{"formula": "GdSc2UO6", "sg": "Pmc21", "xc": "r2SCAN+U", "density [g/cm³]": 7.53, "energy above competing phases [meV/atom]": 24}
{"formula": "LaCuMgSeS2", "sg": "Cmcm", "xc": "r2SCAN+rVV10", "density [g/cm³]": 5.07, "energy above competing phases [meV/atom]": 56, "cohesive energy [eV/atom]": 4.77}